Simulation summary

Crystal; Symmetry; System; Theory; Remark; Result
Si(111), with one OH on each top Si atom; -; "surface Si atom (bonded to 3 Si, and to O of the adsorbate; 2.4 Å below the adsorbate-free surface's top heavy atom) beside reacted MoO2Cl2 (split into Cl2MoO (on O) and O (on Si)), coverage 0.87 per nm²"; r²SCAN ΔSCF on r²SCAN+rVV10 geometries; "its lab check passed, but had no case like this; an idealized termination; other products may be lower"; "core-level Si 2p3/2 binding energy (from the vacuum level of the adsorbate-free surface, calibrated to one measured line) 104.38 eV; core-level Si 2p3/2 binding-energy shift (relative to the substrate's own line) 0.76 eV; initial-state part of the Si 2p3/2 shift (relative to the substrate's own line) 0.47 eV; final-state (screening) part of the Si 2p3/2 shift (relative to the substrate's own line) 0.29 eV"
monoclinic HfO₂; P2₁/c; Sn-Cu pair (Sn(Hf)–Cuᵢ), in its lowest form at each charge; DD-r²SCAN; "the supercell may bias an open shell's anisotropy; not checked against measurements"; "lowest principal value of the elastic dipole (positive if it expands the crystal) (charge +2, Fermi level at the valence band top) 1.2 eV; middle principal value of the elastic dipole (positive if it expands the crystal) (charge +2, Fermi level at the valence band top) 8.9 eV; highest principal value of the elastic dipole (positive if it expands the crystal) (charge +2, Fermi level at the valence band top) 13.5 eV"
gaseous CrBr; -; name: chromium monobromide; binary-encounter-Bethe (BEB) theory on G0W0 levels//ωB97X-D3(BJ); not checked against measurements; "electron-impact ionization rate coefficient (Maxwellian electrons, kT = 2 eV) 6.7e-16 m³/s; electron-impact ionization rate coefficient (Maxwellian electrons, kT = 3 eV) 4.2e-15 m³/s; electron-impact ionization rate coefficient (Maxwellian electrons, kT = 5 eV) 2.1e-14 m³/s; electron-impact ionization rate coefficient (Maxwellian electrons, kT = 10 eV) 8.5e-14 m³/s"
a free-standing (-111) film of 6 cation layers cut from monoclinic (P21/c) Hf0.5Zr0.5O2; -; Hf and Zr in alternate planes, bare, doped with 2 In for Hf and 1 O vacancy per 44 Å² cell, dopants in the second cation layer; one-shot HSE06 on r²SCAN+rVV10 orbitals and geometries; "not checked against measurements; includes a move of the O vacancy to the surface"; solution energy (taking up bixbyite In2O3 and giving off monoclinic HfO2) 0.721 eV per In
bixbyite In₂O₃; Ia-3; Mg-Zr pair (Mg(In)–Zr(In)), in its lowest form at each charge; HSEsol; "the supercell may bias an open shell's anisotropy; not checked against measurements"; "slope of the formation energy with tensile biaxial strain in the (001) plane (charge +1, Fermi level at the valence band top, minimum over orientations) 7 meV/%; slope of the formation energy with tensile biaxial strain in the (001) plane (charge +1, Fermi level at the valence band top, maximum over orientations) 95 meV/%; slope of the formation energy with tensile strain under uniaxial stress along [110] (charge +1, Fermi level at the valence band top, minimum over orientations) 0 meV/%; slope of the formation energy with tensile strain under uniaxial stress along [110] (charge +1, Fermi level at the valence band top, maximum over orientations) 44 meV/%"
substitutional Ti at a top-layer Al site of the Al-terminated NiAl(100) surface; -; -; RPBE on rescaled rev-vdW-DF2 geometries; "the same calculation in rev-vdW-DF2 missed its lab check on pure metals; the clean slab may be magnetic"; substitution energy (Ti taken from solid Ti, Al returned to solid Al) 0.30 eV
amorphous oxide of In and Ga in the atomic ratio 3:1; -; In atom (bonded to 5 O at 2.06 to 2.18 Å), defect-free, quenched sample 8; r²SCAN; "such values missed their lab check, which had only other elements; a learned potential made the glass"; "quadrupole coupling C_Q of ¹¹⁵In 262 MHz; field-gradient asymmetry η 0.60"
Ti2CN; I41/amd; Y migration by the vacancy mechanism, an ordered alloy, on Ti's site, paired with a vacancy of Ti; PBEsol on r²SCAN geometries; the same calculation in r2SCAN missed its lab check; activation energy of diffusion at a fixed vacancy concentration 4.38 eV